Calculated properties

| Formula | Functional | Remark | Single-path hopping rate in the most favourable direction at 25 °C [s⁻¹] | Single-path hopping rate in the most favourable direction at 100 °C [s⁻¹] | Single-path hopping rate in the most favourable direction at 250 °C [s⁻¹] | Single-path hopping rate in the most favourable direction at 400 °C [s⁻¹] |
|---|---|---|---|---|---|---|
| single Al adatom on 1.5% biaxially tensile-strained Co(0001) | transition-state theory on RPBE | not checked against measurements; only a scale, as the barrier is under 3 kT | 4.7e+11 | 6.3e+11 | 8.9e+11 | 1.1e+12 |